{"compound": "Ge2 Y1", "space_group": "I41/amd", "system": "on the lattice of YSi2", "method": "r2SCAN", "nearest-neighbor distance averaged over all atoms [Å]": 2.589, "mean distance d_avg of the 3 nearest atoms from the Ge site [Å]": 2.362}
{"compound": "AlGa", "space_group": "Cmcm", "system": "on the lattice of AlSb", "method": "PBEsol", "nearest-neighbor distance averaged over all atoms [Å]": 2.809, "mean distance d_avg of the 5 nearest atoms from the Ga site [Å]": 2.904}
{"compound": "BiInTe3", "space_group": "R3m", "system": "on the lattice of BiAsTe3", "method": "HSE06+D3", "nearest-neighbor distance averaged over all atoms [Å]": 2.952, "mean distance d_avg of the 6 nearest atoms from the In site [Å]": 2.958}
{"compound": "C1 W1", "space_group": "P4/nmm", "system": "+2.25% biaxial strain in the (100) plane, other dimensions held", "method": "r2SCAN", "nearest-neighbor distance averaged over all atoms [Å]": 2.192, "minimum first-shell coordination distance d_min of W [Å]": 2.192, "distance from W to its farthest first-shell neighbor [Å]": 2.377}